Simulation summary

## Hf2CaSrN4 in P4mm
PBEsol results
remark: doubtful
mean electron mass: 0.30 electron masses

## BaAuNaTe2 in P2/c
PBEsol results
mean electron mass: 0.44 electron masses

## YAuOSe in Cmme
PBEsol results
mean electron mass: 0.93 electron masses

## SnSr2O3F2 in P4/nmm
PBEsol results
mean electron mass: 0.38 electron masses